In2PSb in R-3m, #166, (11-20) face, 3.9 Å thick layer
functional: DFT (PBEsol)
work function: 4.6 eV

HfZr in P-6m2, (11-20) surface, 8.0 Å film
functional: DFT (PBE)
work function: 3.2 eV

IrScSi3 in I4mm, #107, (100) face, 8.1 Å thick layer
functional: DFT (PBEsol)
work function: 4.5 eV

O2Si, (110)-oriented slab, thickness of about 12 Å, with substitution of the outermost O by Se
functional: DFT (PBEsol)
work function: 3.4 eV

CuMgSn in F-43m, #216, (110) face, 4.4 Å thick layer
functional: DFT-LDA
work function: 4.4 eV

Hf3Se8Ta in C2/m, #12, freestanding sheet, 1L nanosheet
functional: DFT-LDA
work function: 5.4 eV

SrCu2Sb2 in P4/nmm, (100) surface, 9.0 Å film
functional: DFT (PBEsol)
work function: 4.1 eV

CdGa2PdSr in P4/nmm, #129, (100) face, 8.8 Å thick layer
functional: DFT (PBE)
work function: 3.5 eV